At the DFT-r2SCAN level, the F_i–Sn_Ga complex in ZnGaInO4 [#10] (cation-ordered structure, lowest-energy configuration for each charge state) (remark: the supercell may bias an open shell's anisotropy; not checked against measurements) shows a slope of the formation energy with tensile biaxial strain in the (001) plane (charge +1, Fermi level at the valence band top) of -157 meV/% and a slope of the formation energy with tensile strain under uniaxial stress along [100] (charge +1, Fermi level at the valence band top) of -53 meV/%. According to DFT-HSE06, Hf on Al's site in α-Al2O3 [R-3c] (in its lowest form at each charge) (remark: the supercell may bias an open shell's anisotropy; not checked against measurements) has a slope of the formation energy with tensile biaxial strain in the (001) plane (charge 0) of -376 meV/% and a slope of the formation energy with tensile strain under uniaxial stress along [100] (charge 0) of -132 meV/%. According to DFT-HSE06, interstitial C in monoclinic HfO2 [P21/c] (in its lowest form at each charge) (remark: not checked against measurements) has a slope of the formation energy with tensile biaxial strain in the (001) plane (charge +4, Fermi level at the valence band top) of -76 meV/% and a slope of the formation energy with tensile strain under uniaxial stress along [100] (charge +4, Fermi level at the valence band top) of 154 meV/%.